Simulation summary

Ag2Cu4Al [R3m], (11-20) facet, 4.1 Å slab by optB88-vdW → WF 4.36 eV
BeZnTeS [Cm] by r2SCAN → m_e* 0.40 m_0
Hf5ZrZn2P2 [Cm] by GAM (remark: doubtful: it relaxed to a cell whose proportions differ from the given one's by over 8%) → E_f -0.35 eV atom⁻¹
Hf3Sc3Au8 [Amm2] by PBEsol → E_f -0.65 eV atom⁻¹
MgSb2F8, neutral vacancy on the F sublattice (site 3 of 3) in a sheet, 33 atoms per supercell by PBEsol (remark: doubtful) → electron affinity χ 4.00 eV
MoIr3 [P63/mmc], (0001) facet, 6.6 Å slab by optB88-vdW → WF 5.09 eV
Ba2Pd4SnSb3 [P-4m2], neutral Ba vacancy, 30-atom cell by PBEsol → mean density of states in a window of roughly ±0.4 eV centred on E_F 0.536 states/eV per atom
Pt3In4 [R-3m], neutral native Pt interstitial, 28-atom host supercell, In-rich regime by rev-vdW-DF2 (remark: doubtful: it includes the strain energy of another functional's geometry) → E_form 1.16 eV
Ag2Cu3 [P4/mmm], (100) facet, 9.8 Å slab by r2SCAN → mean density of states in a window of roughly ±0.2 eV centred on E_F 0.310 states/eV per atom
HfTiSe4 [Imma], (110) surface, 7.7 Å film by HISS → calculated band-gap energy 1.14 eV
Th3P4-type hafnium(IV) nitride, neutral interstitial H, 28 atoms per supercell by r2SCAN → maximum displacement of a host atom from its unrelaxed position 0.156 angstrom
Zn6S2Se3Te [P-4m2], neutral vacancy on the Zn sublattice (site 2 of 3), 24-atom simulation cell, with respect to the elemental phases by WC (remark: doubtful: it includes the strain energy of another functional's geometry) → E_form 2.02 eV